Simulation summary

[HSE06 on r2SCAN geometries] amorphous InGaZnO4 cooled from the melt at 270 K/ps, Ga atom (bonded to 5 O; 3.32 Å from the defect) at interstitial H (charge -1; as H on metal; nearest metals Ga at 1.6 Å, Zn at 2.5 Å, Zn at 2.8 Å, Ga at 3.1 Å and Ga at 3.2 Å) (remark: such values missed their lab check; a learned potential made the glass; usually not the lowest form at this charge): NQCC C_Q for Ga-71 = -12.2 MHz